First-principles data

| Compound | Symmetry | Theory | Remark | Result |
|---|---|---|---|---|
| Ca4LaS5 | I4/mmm | r2SCAN | - | C11 121 GPa; C12 54.9 GPa; C13 24.0 GPa; C33 145 GPa; C44 33.8 GPa; C66 64.6 GPa |
| MgCoMnO4 | No. 10 | r2SCAN+U | - | C46 -13.9 GPa |
| DyOsB2 | No. 62 | r2SCAN | - | C44 174 GPa; C55 151 GPa; C66 108 GPa |
| CaFeCoAs2 | I-4m2 | r2SCAN | - | C11 145 GPa; C12 36.5 GPa; C13 48.0 GPa; C33 59.1 GPa; C44 24.0 GPa; C66 45.3 GPa |
| FeO(SO4) | No. 15 | r2SCAN+U | - | C44 22.6 GPa; C55 65.7 GPa; C66 39.1 GPa; C15 6.2 GPa; C25 17.0 GPa; C35 -15.9 GPa |
| Li2AuGa | No. 216 | r2SCAN | - | C11 86.3 GPa; C12 60.9 GPa; C44 58.7 GPa |
| Mg2Pd3Pt3 | No. 47 | r2SCAN | - | C44 77.0 GPa; C55 85.8 GPa; C66 70.4 GPa |
| Ni2CoSe4 | No. 12 | r2SCAN | - | C44 37.3 GPa; C55 41.2 GPa; C66 39.0 GPa; C15 -5.0 GPa; C25 11.5 GPa; C35 -1.9 GPa |
| C7H8CuIN2O2 | No. 2 | r2SCAN+rVV10 | - | C11 22.7 GPa; C12 11.2 GPa; C13 16.0 GPa; C22 36.8 GPa; C23 16.3 GPa; C33 28.9 GPa |
| Mg3Rh7P4 | No. 12 | r2SCAN | - | C11 246 GPa; C12 138 GPa; C13 161 GPa; C22 253 GPa; C23 130 GPa; C33 224 GPa |
| V3NiIr2 | No. 65 | r2SCAN | - | C44 152 GPa; C55 146 GPa; C66 180 GPa |
| CuAs2O6 | C2/m | r2SCAN | - | C44 12.1 GPa; C55 53.4 GPa; C66 101 GPa; C15 24.0 GPa; C25 8.7 GPa; C35 43.5 GPa |
| CaY2F8 | Cm | r2SCAN | - | C44 31.2 GPa; C55 35.5 GPa; C66 22.3 GPa; C15 -8.0 GPa; C25 -1.3 GPa; C35 -5.6 GPa |
| Pd4Te | No. 43 | r2SCAN | - | C11 166 GPa; C12 119 GPa; C13 114 GPa; C22 210 GPa; C23 141 GPa; C33 141 GPa |
| trigonal Cs3Bi2Br9 | - | r2SCAN+rVV10 | - | C11 25.7 GPa; C12 10.2 GPa; C13 10.2 GPa; C33 29.2 GPa; C44 8.4 GPa; C14 0.5 GPa |
| Ti10C9 | C2/c | r2SCAN | - | C46 -6.6 GPa |
| V2MoAl | P42/mmc | r2SCAN | - | C11 326 GPa; C12 115 GPa; C13 130 GPa; C33 336 GPa; C44 43.7 GPa; C66 65.5 GPa |
| Sr2Rh5Zn5 | Pmmm | r2SCAN | - | C11 222 GPa; C12 94.4 GPa; C13 69.2 GPa; C22 181 GPa; C23 66.0 GPa; C33 182 GPa |
| MgCd3Te4 | P-43m | r2SCAN+rVV10 | - | C11 52.1 GPa; C12 36.4 GPa; C44 19.0 GPa |
| SrMg3Zn | P21/m | r2SCAN | elastically unstable | C11 55.3 GPa; C12 16.4 GPa; C13 25.4 GPa; C22 53.5 GPa; C23 21.3 GPa; C33 65.1 GPa |
| Er2S3 | No. 11 | r2SCAN | - | C11 136 GPa; C12 38.1 GPa; C13 62.9 GPa; C22 141 GPa; C23 49.9 GPa; C33 147 GPa |
| YRh3Al2 | P6/mmm | r2SCAN | - | C11 259 GPa; C12 79.0 GPa; C13 118 GPa; C33 270 GPa; C44 79.1 GPa |
| CuZnP2O7 | No. 2 | r2SCAN | - | C44 43.1 GPa; C55 70.0 GPa; C66 72.1 GPa; C14 0.3 GPa; C15 36.3 GPa; C16 -0.1 GPa |
| Bi17W3O33 | No. 1 | r2SCAN+U | - | C44 29.9 GPa; C55 23.1 GPa; C66 27.9 GPa; C14 4.0 GPa; C15 -6.1 GPa; C16 -1.2 GPa |